Computed values

Ru2CuAl3 (P2/m); SCAN; theoretical bandgap: 0.00 eV
HfTa2Al4 (I4/mmm); DFT (r2SCAN); theoretical bandgap: 0.00 eV